DFT results

Mo(110), with half a layer of O in threefold hollows (2×1) versus methylated amorphous SiO2 (a model of SiOCH), with 2.8 Si-CH3 and 1.4 OH per nm², initial uptake of tricarbonyl(2,3-dimethylbutadiene)ruthenium with no inhibitor, precursor partial pressure 10 Pa by transition-state theory on optB88-vdW//r²SCAN+rVV10 (no better than guessing on published processes) (remark: r2SCAN+rVV10 missed its lab check on sticking probabilities; first steps on ideal surfaces, not a film's selectivity; one patch of a glass that a learned potential made; the slab may have a lower form; this approach missed its lab check on selectivity; uptake on O-covered Mo may be too high; uptake on SiOCH may be too low) -> log10 of the uptake rate on O-covered Mo over that on SiOCH (150 °C) 10.5